Simulation summary

HSE06 ΔSCF on r2SCAN+rVV10 geometries run on amorphous SiO2 after drying, with 1.4 free OH/nm² and exposed, strained Si centers, surface O atom (bonded to Si, and to Si of the adsorbate; 0.3 Å below the adsorbate-free surface's top heavy atom) beside reacted Si(OEt)4 (split into C6H15O3Si (on O) and C2H5O (on Si)), 0.69 nm⁻² coverage (remark: its lab check passed, but had no case like this; one small patch, and a learned potential made the glass; the surface is metastable, as it has a lower form; other products may be lower) finished: O 1s BE (vs. E_vac of the adsorbate-free surface, one-point calibration to experiment) = 537.96 eV, binding energy offset of the oxygen 1s photoemission peak from the substrate's own peak = -0.20 eV
PBEsol ΔSCF on r2SCAN+rVV10 geometries run on a-HfO2 with OH coverage of 6.7 nm⁻², surface O atom (bonded to 2 H and Hf; donating an H bond to O; 0.1 Å below the adsorbate-free surface's top heavy atom) beside reacted HCl (split into Cl (on Hf) and H (on O)), 0.84 nm⁻² coverage (remark: its lab check passed, but had no case like this; one small patch, and a learned potential made the glass; other products may be lower) finished: O 1s BE (vs. E_vac of the adsorbate-free surface, one-point calibration to experiment) = 537.73 eV, binding energy offset of the oxygen 1s photoemission peak from the substrate's own peak = 3.21 eV
r2SCAN ΔSCF on r2SCAN+rVV10 geometries run on clean α-Al2O3(0001), O atom (bonded to C, and to Al of the surface) of intact adsorbed EtCOOH, 0.73 nm⁻² coverage (remark: at best metastable, as a reacted form is lower; less sure, as electrons probably drifted into a level that the hole pulls down) finished: O 1s BE (vs. E_vac of the adsorbate-free surface, one-point calibration to experiment) = 539.41 eV, binding energy offset of the oxygen 1s photoemission peak from the substrate's own peak = 4.07 eV, final-state component of the O 1s CLS (referenced to the substrate line) = 0.80 eV